Simulation summary

CaAs$_2$O$_6$ (space group P$\bar{3}$1m, #162) by HSE -> calculated minimum direct band gap 5.97 eV, calculated SOC-corrected band gap 5.67 eV
Sr$_2$PdIn$_3$ (space group Cm, #8), neutral vacancy on the Pd sublattice (VPd), μ_Pd at the Pd-rich limit by r²SCAN -> E$_f$ 1.67 eV
Ag$_2$AlBS$_4$ (space group I$\bar{4}$, #82) by B3LYP -> calculated energy band gap 3.39 eV
Y$_4$ThPd$_{15}$ (space group P4/mmm, #123) by r²SCAN -> modulus of elasticity in shear 61 GPa, Young modulus 160 GPa
Sc3S2 (space group R-3m) by r²SCAN+rVV10 -> bulk elastic modulus 90 GPa
Ho$_3$HfRh$_4$ (space group P4/mmm, #123) by r²SCAN, for its lowest face -> surface energy γ 1.44 J/m², Φ 3.73 eV
CaMgSb$_2$ (space group Pnma, #62) by r²SCAN+rVV10 (remark: another defect is cheaper) -> formation energy E$_f$ of the most favorable swap defect between two different elements 2.11 eV
TlBSe$_3$ (space group Cc, #9) by r²SCAN+rVV10 -> mass per unit volume 6.25 g/cm^3, energy relative to competing phases -2 meV atom⁻¹, energy of cohesion 3.64 eV/atom
BaCa$_2$(AsO$_4$)$_2$ (space group R$\bar{3}$, #148) by HSE -> calculated energy band gap 5.99 eV
Fe4Al3Si (space group P-1), (100) surface by r²SCAN -> surface energy γ 1.49 J/m²
Mn4Co8Ga3Si (space group Pm-3m) by r²SCAN -> magnetic moment per atom 1.10 Bohr magnetons per atom
Ta$_{18}$HgGe$_{11}$ (space group C2, #5) by r²SCAN -> mass per unit volume 14.12 g/cm^3, energy relative to competing phases 131 meV atom⁻¹, energy of cohesion 6.48 eV/atom, density of states at the Fermi energy 0.48 per eV per atom
YGa$_2$(0001) surface (space group P6/mmm, #191) by r²SCAN+rVV10 -> surface energy γ 1.80 J/m²
Re$_5$Co (space group Cmmm, #65) by r²SCAN -> mass per unit volume 19.58 g/cm^3, energy relative to competing phases 101 meV atom⁻¹, energy of cohesion 6.98 eV/atom, density of states at the Fermi energy 0.80 per eV per atom
rhombohedral BiAlB₂O₆ (space group #148) by r²SCAN+rVV10 -> modulus of elasticity in shear 82 GPa, Young modulus 213 GPa
LaPt$_2$Zn$_4$ (space group P4$_2$/mnm, #136) by r²SCAN -> E$_{form}$ -0.74 eV/atom
Sc4CuS2 (space group P63/mmc) by r²SCAN -> mass per unit volume 3.76 g/cm^3, energy relative to competing phases 127 meV atom⁻¹, energy of cohesion 4.88 eV/atom, density of states at the Fermi energy 0.51 per eV per atom
α-trizinc diphosphide (space group P4$_2$/nmc, #137) by HSE -> calculated minimum direct band gap 1.21 eV [measured: band gap = 1.5 eV (300 K, direct)]
Ta$_2$NbPt$_3$ (space group Pmma, #51), neutral vacancy on the Nb sublattice (VNb) by r²SCAN -> total magnetic moment difference (cell with one vacancy minus perfect cell) 0.00 μ_B
Mn5Si3-type Zr5Si3 (space group P63/mcm) by GGA-PBEsol -> mass per unit volume 5.98 g/cm^3, energy relative to competing phases 27 meV atom⁻¹, density of states at the Fermi energy 0.39 per eV per atom [measured: density = 5.99 g/cm³]
CaCd$_2$Sb$_2$ (space group P$\bar{3}$m1, #164) by r²SCAN+rVV10 -> magnetic moment per atom 0.00 Bohr magnetons per atom
hexagonal BeCu₄Er (space group #187), (0001) surface plane by r²SCAN -> surface energy γ 1.64 J/m²
orthorhombic zinc monoarsenide by the study of doping limits (r²SCAN+rVV10, against HSE06's band edges) -> E$_{CBM}$ − E$_{pin}$ for n-type doping 0.22 eV, p-type doping limit above the VBM -0.74 eV
Zn$_3$BeSe$_4$ (space group I$\bar{4}$2m, #121) by DD-r²SCANH with spin-orbit coupling -> bandgap difference (lowest direct − fundamental, DD-r2SCANH) 0.00 eV